compound & symmetry & case & method & result \\
\hline
NiAgCu$_{2}$ & I$\bar{4}$m2 & under uniaxial strain of +2.4% in the [110] direction, other dimensions fixed & r²SCAN & ⟨d$_{NN}$⟩ 2.623 Å; shortest center-to-vertex distance in the Cu coordination polyhedron 2.623 Å; largest Cu–ligand distance in the first coordination shell 2.686 Å \\
LaYAl$_{2}$O$_{6}$ & R32 & (0001) biaxial strain, ε$_{∥}$ = -1.5%, ε$_{⊥}$ = 0 & GGA-PBE & ⟨d$_{NN}$⟩ 1.982 Å; shortest center-to-vertex distance in the O coordination polyhedron 1.886 Å; largest O–ligand distance in the first coordination shell 1.907 Å \\
HgZn3S4 & P3m1 & +2.25% shear strain between [1-100] and [11-20] & r²SCAN & ⟨d$_{NN}$⟩ 2.353 Å; shortest center-to-vertex distance in the Zn coordination polyhedron 2.313 Å; largest Zn–ligand distance in the first coordination shell 2.373 Å \\
SnCdSeTe & - & sheet & rev-vdW-DF2 & ⟨d$_{NN}$⟩ 2.883 Å; vertical distance between the top and bottom atoms 9.465 Å; a-axis lattice constant 4.232 Å; b 4.234 Å; ⟨d$_{NN}$⟩ (Cd site, 3-fold coordination) 2.921 Å \\
CsCl-type VMn & - & (001) biaxial strain, ε$_{∥}$ = -3%, ε$_{⊥}$ = 0 & GGA-PBEsol & ⟨d$_{NN}$⟩ 2.408 Å; shortest center-to-vertex distance in the V coordination polyhedron 2.408 Å; largest V–ligand distance in the first coordination shell 2.408 Å \\
MoTaW$_{2}$ & P4/mmm & at the lattice parameters of TiTaW$_{2}$ & GGA-PBEsol & ⟨d$_{NN}$⟩ 2.753 Å; ⟨d$_{NN}$⟩ (Mo site, 8-fold coordination) 2.753 Å \\
rock-salt ZnO & Fm-3m & +4.5% biaxial strain in the (001) plane, other dimensions held & GGA-PBE & ⟨d$_{NN}$⟩ 2.169 Å; shortest center-to-vertex distance in the O coordination polyhedron 2.169 Å; largest O–ligand distance in the first coordination shell 2.267 Å \\
MgZnO2 & Pmc21 & +2% uniaxial strain along [100], other dimensions held & GGA-PBEsol & ⟨d$_{NN}$⟩ 1.982 Å; shortest center-to-vertex distance in the O coordination polyhedron 1.978 Å; largest O–ligand distance in the first coordination shell 1.997 Å \\
HfSe$_{2}$ & - & nanosheet, at the lattice parameters of HfS$_{2}$ & GGA-PBEsol & ⟨d$_{NN}$⟩ 2.638 Å; vertical distance between the top and bottom atoms 3.249 Å; ⟨d$_{NN}$⟩ (Se site, 3-fold coordination) 2.638 Å \\
W3HfS8 & P-6m2 & on the lattice of W3VS8 & PBE+D3(BJ) & ⟨d$_{NN}$⟩ 2.421 Å; ⟨d$_{NN}$⟩ (Hf site, 6-fold coordination) 2.472 Å \\
GaAlN$_{2}$ & Pmn2$_{1}$ & (001) biaxial strain, ε$_{∥}$ = +1.6%, ε$_{⊥}$ = 0 & GGA-PBE & ⟨d$_{NN}$⟩ 1.937 Å; shortest center-to-vertex distance in the Ga coordination polyhedron 1.980 Å; largest Ga–ligand distance in the first coordination shell 2.004 Å \\
TaWC$_{2}$ & C2/m & sheared by +4.5% between the [001] and [010] axes & r²SCAN & ⟨d$_{NN}$⟩ 2.156 Å; shortest center-to-vertex distance in the C coordination polyhedron 2.100 Å; largest C–ligand distance in the first coordination shell 2.318 Å \\
Li4Zr2SiGeO10 & P-4m2 & on the lattice of Li4Ti2SiGeO10 & GGA-PBEsol & ⟨d$_{NN}$⟩ 1.799 Å; avg. 1NN shell distance (Zr site) 1.897 Å \\
SrCaPb$_{2}$O$_{6}$ & I$\bar{4}$2m & at the lattice parameters of SrCaSn$_{2}$O$_{6}$ & LDA & ⟨d$_{NN}$⟩ 2.122 Å; ⟨d$_{NN}$⟩ (Pb site, 6-fold coordination) 2.060 Å \\
HfSeTe & P-6m2 & on the lattice of MoSeTe & PBE+D3(BJ) & ⟨d$_{NN}$⟩ 2.741 Å; ⟨d$_{NN}$⟩ (Hf site, 6-fold coordination) 2.741 Å \\
LaYTi$_{2}$O$_{6}$ & P4/mmm & at the lattice parameters of LaYSc$_{2}$O$_{6}$ & r²SCAN & ⟨d$_{NN}$⟩ 2.166 Å; ⟨d$_{NN}$⟩ (Ti site, 6-fold coordination) 2.013 Å \\
α-Si3N4 & P31c & +1.5% shear strain between [1-100] and [0001] & GGA-PBE & ⟨d$_{NN}$⟩ 1.739 Å; shortest center-to-vertex distance in the Si coordination polyhedron 1.729 Å; largest Si–ligand distance in the first coordination shell 1.764 Å \\
beta-SnF$_{2}$ & - & under uniaxial strain of +2% in the [100] direction, other dimensions fixed & rev-vdW-DF2 & ⟨d$_{NN}$⟩ 2.145 Å; shortest center-to-vertex distance in the Sn coordination polyhedron 2.140 Å; largest Sn–ligand distance in the first coordination shell 2.375 Å \\
Pt$_{2}$Pd$_{4}$GeSi$_{2}$ & Amm2 & under uniaxial strain of +1.6% in the [001] direction, other dimensions fixed & GGA-PBE & ⟨d$_{NN}$⟩ 2.474 Å; shortest center-to-vertex distance in the Pt coordination polyhedron 2.388 Å; largest Pt–ligand distance in the first coordination shell 3.200 Å \\
GeSb2SeTe3 & - & sheet, +2% biaxial strain in its plane & GGA-PBEsol & ⟨d$_{NN}$⟩ 2.917 Å; vertical distance between the top and bottom atoms 10.65 Å; shortest center-to-vertex distance in the Sb coordination polyhedron 2.980 Å; largest Sb–ligand distance in the first coordination shell 3.152 Å \\
TiTaNbRu$_{3}$ & Amm2 & (010) biaxial strain, ε$_{∥}$ = -3.6%, ε$_{⊥}$ = 0 & r²SCAN & ⟨d$_{NN}$⟩ 2.594 Å; shortest center-to-vertex distance in the Ti coordination polyhedron 2.528 Å; largest Ti–ligand distance in the first coordination shell 2.658 Å \\
FeCoSi4 & R-3m & +2.4% biaxial strain in the (0001) plane, other dimensions held & GGA-PBEsol & ⟨d$_{NN}$⟩ 2.343 Å; shortest center-to-vertex distance in the Si coordination polyhedron 2.342 Å; largest Si–ligand distance in the first coordination shell 2.354 Å \\
Ga$_{2}$Ge$_{2}$S$_{5}$ & - & nanosheet & GGA-PBE & ⟨d$_{NN}$⟩ 2.534 Å; vertical distance between the top and bottom atoms 11.99 Å; a-axis lattice constant 3.680 Å; ⟨d$_{NN}$⟩ (Ga site, 6-fold coordination) 2.560 Å \\
CsTlCl$_{3}$ & Fm$\bar{3}$m & under uniaxial strain of +2% in the [110] direction, other dimensions fixed & r²SCAN & ⟨d$_{NN}$⟩ 2.911 Å; shortest center-to-vertex distance in the Cl coordination polyhedron 2.599 Å; largest Cl–ligand distance in the first coordination shell 3.017 Å \\
Ga$_{2}$SeS & - & nanosheet & LDA & ⟨d$_{NN}$⟩ 2.372 Å; vertical distance between the top and bottom atoms 4.654 Å; a-axis lattice constant 3.619 Å; ⟨d$_{NN}$⟩ (Ga site, 4-fold coordination) 2.382 Å \\
ZrTa3Ge4 & Pmm2 & on the lattice of ZrTa3Si4 & GGA-PBE & ⟨d$_{NN}$⟩ 2.655 Å; ⟨d$_{NN}$⟩ (Ge site, 10-fold coordination) 2.819 Å \\
InSbS$_{3}$ & R3m & at the lattice parameters of InSbSe$_{3}$ & PBE+D3(BJ) & ⟨d$_{NN}$⟩ 2.684 Å; avg. 1NN shell distance (S site) 2.763 Å \\
PdNiGe$_{2}$ & Pmn2$_{1}$ & under uniaxial strain of +3% in the [010] direction, other dimensions fixed & GGA-PBE & ⟨d$_{NN}$⟩ 2.457 Å; shortest center-to-vertex distance in the Ni coordination polyhedron 2.458 Å; largest Ni–ligand distance in the first coordination shell 3.071 Å \\
NiAgIn & P3m1 & +2% uniaxial strain along [1-100], other dimensions held & GGA-PBEsol & ⟨d$_{NN}$⟩ 2.679 Å; shortest center-to-vertex distance in the Ni coordination polyhedron 2.663 Å; largest Ni–ligand distance in the first coordination shell 3.284 Å \\
Ni$_{7}$AuIn$_{4}$ & P2/m & sheared by +4.5% between the [100] and [010] axes & r²SCAN & ⟨d$_{NN}$⟩ 2.561 Å; shortest center-to-vertex distance in the In coordination polyhedron 2.514 Å \\
W$_{2}$GeSi$_{3}$ & Cm & (001) biaxial strain, ε$_{∥}$ = -3.6%, ε$_{⊥}$ = 0 & GGA-PBE & ⟨d$_{NN}$⟩ 2.562 Å; shortest center-to-vertex distance in the Ge coordination polyhedron 2.571 Å; largest Ge–ligand distance in the first coordination shell 2.649 Å \\
CuAuClI & Pmm2 & at the lattice parameters of NaAuClI & PBE+D3(BJ) & ⟨d$_{NN}$⟩ 2.626 Å; ⟨d$_{NN}$⟩ (Cu site, 2-fold coordination) 2.572 Å \\